crystal; space group; method; result
cubic YScAl4; F-43m; r²SCAN; "Im ε_inter at ħω = 3 eV 16; Im ε_inter at ħω = 5 eV 8.8"
CH5SeSBr3; P1; r2SCAN+rVV10; computed energy band gap 0.37 eV
ScNiPtSn; F-43m; r²SCAN; bandgap calculated with spin–orbit coupling (SOC) 0.00 eV
tetragonal MgIr4B4; P4_2/nmc; r²SCAN; worst-axis ρ_0λ 21.6 ×10⁻¹⁶ Ω m²
monoclinic Ag2HgGeSeS3; Cm; r²SCAN; "mean Bader basin volume V_Bader of Ag 22.3 Å^3; mean Bader basin volume V_Bader of Hg 25.6 Å^3; mean Bader basin volume V_Bader of Ge 14.0 Å^3; mean Bader basin volume V_Bader of Se 29.7 Å^3; mean Bader basin volume V_Bader of S 25.7 Å^3"
tetragonal EuGdH4; P4/mmm; r²SCAN; "Eu 5d electron count per atom (filled states) 1.6; centroid of the occupied Eu 5d PDOS (E_F = 0) -3.46 eV; Eu 4f electron count per atom (filled states) 6.8; centroid of the occupied Eu 4f PDOS (E_F = 0) -0.37 eV; Gd 5d electron count per atom (filled states) 1.9; centroid of the occupied Gd 5d PDOS (E_F = 0) -3.29 eV"
Ta3SeIBr6; P3m1; r2SCAN+rVV10; "E_hull 2 meV per atom; E_coh 4.45 eV atom⁻¹; crystal density 7.02 g/cm^3; formation energy per atom including spin-orbit coupling -0.982 eV atom⁻¹"
Y2Rh4Ga3; Cmce; r²SCAN; "reflectance at 450 nm 53 %; reflectance at 550 nm 55 %; reflectance at 633 nm 58 %; reflectance at 650 nm 58 %"